First-principles data

DFT (PBEsol) predicts that Gd3Pt2AuIn3 (P-62m) has a DOS within ~0.2 eV of E_F of 0.599 states/eV per atom, a degree of spin polarisation around E_F of -10.58 % and a highest spin moment of any atom of 6.990 Bohr magnetons.
DFT-LDA gives AlPt (P4/mmm) a DOS within ~0.2 eV of E_F of 0.326 states/eV per atom and a mean Fermi speed of 10.28 10⁵ m/s.
PBEsol+SOC predicts that AsGeLa4Se2 (P2/m, monoclinic) has a DOS within ~0.2 eV of E_F of 0.303 states/eV per atom.
DFT (r2SCAN) gives MoAg (Pm-3m) a DOS within ~0.2 eV of E_F of 1.270 states/eV per atom, a mean Fermi speed of 4.253 10⁵ m/s and a total energy with respect to the Pmma structure of 507.6 meV atom⁻¹.
hybrid DFT (HSE06) predicts that OsPt3Si4Y2 (P-4m2, tetragonal) (+2.4% biaxial strain in the (001) plane) has a DOS within ~0.2 eV of E_F of 0.237 states/eV per atom, an elastic strain energy of 16.94 meV atom⁻¹ and an average in-plane stress (tensile positive) of 6.545 GPa.
SG4 predicts that Cu2HgPbS2Te2 (Fmm2) (on the lattice of Cu2HgGeS2Te2) has a DOS within ~0.2 eV of E_F of 0.212 states/eV per atom.
DFT (PBEsol) predicts that AgCo4W3 (P3m1, trigonal) has a DOS within ~0.2 eV of E_F of 1.020 states/eV per atom, a degree of spin polarisation around E_F of -33.99 % and a highest spin moment of any atom of 1.693 Bohr magnetons.
MS-B86bl predicts that Ca2Ni3 (P-3m1) has a DOS within ~0.2 eV of E_F of 0.832 states/eV per atom.